With rev-vdW-DF2, we obtain for an ordered monolayer of the thiol C12H26S (R-SH → RS* + ½ H2, R = dodecyl) on bare CoSi2(111), ending in a Si-Co-Si trilayer (3.28 molecules per nm², 2 per cell) a number of gauche bonds in the tails of 0 per cell, a mean number of bonds to the surface of 2 per molecule, a mean bond length from the molecule's S to the surface's Si of 2.23 Å and a mean bond length from the molecule's S to the surface's Co of 2.32 Å.

Calculations on (CH3)3SiCl* on an otherwise adsorbate-free Re(0001) facet (coverage 0.95 per nm², intact) with r2SCAN+rVV10 (remark: at best metastable, as a reacted form is lower in r2SCAN+rVV10) yield a net Bader charge on the adsorbate of -0.01 e and a work function change on adsorption of -1.24 eV.

With HSE06 on r2SCAN geometries, we obtain for an O atom (bonded to 3 Ga; 2.90 Å from the defect) at an O vacancy holding two H (charge +2; as one H on metal and a hydroxyl; the missing O was bonded to 3 Ga; nearest metals Ga at 2.0 Å, Ga at 2.1 Å, Ga at 2.3 Å, Ga at 2.8 Å and Ga at 3.1 Å) in non-crystalline In-Ga oxide of metal composition In:Ga = 1:2 (remark: such values missed their lab check; a learned potential made the glass) a quadrupole coupling C_Q of ¹⁷O of 4.40 MHz.

Calculations on Y on the Al site complexed with the N vacancy (YAl–VN) in AlN (charge 0, spin 1/2, about Cs symmetry, nucleus: N with 3 Al at 1.86 to 1.87 Å and 1 Y at 2.26 Å, 2.26 Å from the atom with the most spin) with r2SCAN on HSE06 geometries yield a quadrupole coupling eQVzz/h of ¹⁴N of -0.81 MHz and a net spin on the atom (in its Voronoi cell) of 0.023 electrons.

With r2SCAN meta-GGA, we obtain for Mn impurity in Nb [Im-3m, cubic] (remark: this method missed its lab check; this route is in doubt) an equilibrium activation energy of diffusion as an interstitial, from its most stable site of 2.72 eV.

With GGA-PBEsol, we obtain for the band of the antisymmetric deformation of CH3 bonded to Pt (mixed with the antisymmetric deformation of CH3 bonded to C; antisymmetric deformation of CH3 bonded to Ir; 5 modes per cell) at the reacting site after the step Pt(MeCp)Me3 → Pt(MeCp)Me2* + Me* on Ir(111) (clean) (1.0 nm² cell) (remark: not checked against measurements; other bonds also changed, which the equation doesn't show; the product may have lower forms) an infrared intensity (per cell, field normal to the surface) of 2.3 km/mol.

Calculations on Zn in an interstitial position (Zn_{i}) in RuSi [Pm-3m, cubic] with RPBE on r2SCAN geometries (remark: not checked against measurements; it pushes an atom of Si off its site) yield a solution energy (against bulk Zn) of 6.08 eV.

Calculations on an In atom (bonded to 6 O at 2.06 to 2.26 Å) in amorphous 4:1:1 indium-gallium-zinc oxide (defect-free, quenched sample 5) with LAK on r2SCAN geometries (remark: such values missed their lab check, which had only other elements; a learned potential made the glass) yield a quadrupole coupling C_Q of ¹¹⁵In of 210 MHz.

With HSE06 on r2SCAN+rVV10 geometries, we obtain for AlN, layered hexagonal, buckling suppressed by constraint, cation-site dopants Sr (8.33%) and Hf (8.33%) (stress-free, one quasi-random Al40Sr4Hf4N48 cell) (remark: not checked against measurements) an energy relative to the wurtzite phase of 256.0 meV per formula unit.

With r2SCAN meta-GGA, we obtain for Al2MgO4 [Fd-3m, cubic] (spinel structure, in tension along [100], other stresses relaxed) (remark: past the first instability in r2SCAN) a lowest phonon frequency (over a small supercell's wavevectors without the translations, negative if imaginary, at 17.5% tensile strain) of -4.17 THz and a lowest phonon frequency (over a small supercell's wavevectors without the translations, negative if imaginary, at 20% tensile strain) of -5.55 THz.

Calculations on intragranular diffusion of Sc in bulk Ru with RPBE (remark: the same calculation in r2SCAN missed its lab check) yield an activation energy including any defect formation of 4.46 eV.

With GGA-PBEsol, we obtain for perovskite SrZrO3 with 1 La for Sr and 1 K for Sr in 8 formula units (lowest arrangement found, stress-free, space group Pm, pseudocubic axes a ≤ b ≤ c, single domain at 0 K and fixed strain) (remark: the same calculation in r2SCAN+rVV10 missed its lab check; the cell is polar, so this may be a frozen ferroelectric's response) a mean static permittivity of 36.3, a static permittivity along a of 37.1, a static permittivity along b of 38.3 and a static permittivity along c of 33.4.

With RPBE//rev-vdW-DF2, we obtain for the reaction [Al(N(CH3)2)3]2(g) + 1/2 [NiCl2]2(g) → Ni(s) + 2 Al(N(CH3)2)2Cl(g) + 2 CH3NCH2(g) + H2(g) (remark: this method missed its lab check, putting depositions too far uphill) an electronic reaction energy of 0.34 eV, a reaction free energy with each gas at 1 bar (200 °C) of -2.78 eV, a reaction free energy with each gas at 1 bar (300 °C) of -3.35 eV and a reaction free energy with each gas at 1 bar (400 °C) of -3.92 eV.

With B3LYP-D4/C-PCM, we obtain for the second transition state in the aqueous cleavage of the Si-O bond of Si(C6H5)(OH)2-OSiH3 (a cluster model of a low-k film or a silane's monolayer) by water (helped by H3PO4) (3 further explicit waters, etchant at 1 mol/L, associative path; at this point: 2 H transfers) a Si-O distance (bond to the leaving group) of 1.826 Å and a magnitude of the imaginary frequency of 525 cm-1.

With r2SCAN meta-GGA, we obtain for BP (F-43m) with a substitutional tellurium concentration of 2.7×10²¹ cm⁻³ (6.25% of the phosphorus sublattice) (periodic array of neutral dopants, at the undoped r2SCAN lattice, site symmetry -43m) (remark: not checked against measurements) a mean nearest-neighbor distance of Te of 2.178 Å, a displacement of Te from the lattice site of 0.00 Å and a mean nearest-neighbor distance of the replaced atom in the undoped host of 1.964 Å.

Calculations on a near-interfacial V_O center in the SiO2 (amorphous)/β-Ga2O3(-201) stack (2.9 Å into the β-Ga2O3 from interface 1, at a site bonded to 4 Ga) with HSE06 hybrid DFT (remark: one site in one model; shallow levels aren't counted) yield a stable charge with the Fermi level at the VBM of β-Ga2O3 of 2 e and a stable charge with the Fermi level at the CBM of β-Ga2O3 of -2 e.

With DD-PBE0 on HSE06 geometries, we obtain for F on the O site complexed with the Ga vacancy (FO–VGa) in beta-Ga2O3 (charge 0, spin 1, on the Ga site with 4 O at a mean 1.84 Å and the O site with 3 Ga at a mean 1.91 Å, about C1 symmetry, nucleus: F with 2 Ga at 1.95 to 1.97 Å, part of the defect, 7.39 Å from the atom with the most spin) an isotropic ¹⁹F hyperfine coupling a of -0.08 MHz, an axial ¹⁹F hyperfine coupling b (A∥ = a + 2b) of 1.21 MHz and a net spin on the atom (in its Voronoi cell) of 0.001 electrons.

With PBE0-D3(BJ)//ωB97X-D3(BJ), we obtain for the gas-phase dissociation La(NH2)(OEt)2 → La(OEt)2 + NH2 (remark: not checked against measurements) a bond dissociation energy at 0 K of 3.70 eV.

Calculations on Pd on the Zr site (PdZr) in monoclinic ZrO2 [P21/c, monoclinic] (charge -3, spin 1/2, about C1 symmetry, nucleus: O with 3 Zr at 2.12 to 2.17 Å and 1 Pd at 2.26 Å, 2.26 Å from the atom with the most spin) with r2SCAN on HSE06 geometries (remark: in a test radical the isotropic part was over 25% off the all-electron value) yield an isotropic ¹⁷O hyperfine coupling a of -56.3 MHz and an axial ¹⁷O hyperfine coupling b (A∥ = a + 2b) of -12.7 MHz.

Calculations on a single Ru atom adsorbed at the B step edge (triangular microfacet) of Ag(111) with transition-state theory on r2SCAN+rVV10 (remark: this method missed its lab check on barriers; the adatom is metastable, as it's lower once it enters or rearranges the surface) yield a rate per path of hopping along the step's foot (25 °C) of 30000 s⁻¹, a rate per path of hopping along the step's foot (100 °C) of 1.1e+06 s⁻¹, a rate per path of hopping along the step's foot (250 °C) of 7.3e+07 s⁻¹ and a rate per path of hopping along the step's foot (400 °C) of 7.3e+08 s⁻¹.

With LAK on r2SCAN geometries, we obtain for Zn2SnO4 (P4122) with Si on 25% of the Sn sites (3.1×10²¹ cm⁻³) (periodic array of neutral dopants, at the undoped r2SCAN lattice, no spin-orbit coupling) (remark: the same calculation in HSE06 missed its lab check; other states lie between the host-like edges) a computed change in the band gap on doping (between the host-like band edges) of -0.018 eV.

With r2SCAN + T-matrix and Boltzmann transport, we obtain for Cl on the Sb site (ClSb) in AlSb (neutral, Cl relaxed off the site, like an interstitial beside a vacancy, 1e20 defects/cm³) (remark: this method missed its lab check) a lattice thermal conductivity at 300 K (free paths limited by boundaries to 20 nm) of 3.65 W/(m K), a lattice thermal conductivity at 300 K (free paths limited by boundaries to 100 nm) of 6.36 W/(m K) and a lattice thermal conductivity at 300 K (free paths limited by boundaries to 1000 nm) of 10.2 W/(m K).

With harmonic transition-state theory on optB88-vdW//rev-vdW-DF2, we obtain for the reaction AlH3(N(CH3)3)* → AlH2(N(CH3)3)* + H* on Al-terminated θ-CuAl2(001) precovered with 1.1 hfac per nm² (1.83 nm² cell, hfac: hexafluoroacetylacetonate) (remark: the same calculation in rev-vdW-DF2 missed its lab check on clean surfaces' barriers; may be too fast, as any rise to the separated fragments isn't counted) a log10 of the forward rate constant in s⁻¹ (200 °C) of 9.1, a log10 of the forward rate constant in s⁻¹ (300 °C) of 9.8, a log10 of the forward rate constant in s⁻¹ (400 °C) of 10.4 and a log10 of the reaction probability per collision from the gas (300 °C, if the layer doesn't block it) of 0.0.

Calculations on the reaction MoCp2Cl2* → Mo(cyclo[CCHCHCHCH])CpCl2* + H* on Mo(110) precovered with 9.1 CO per nm² (1.75 nm² cell) with rev-vdW-DF2 (remark: this method missed its lab check on clean surfaces' barriers; it binds differently on the clean surface) yield an energy of the transition state less that on the clean surface, both relative to the gas of 1.45 eV.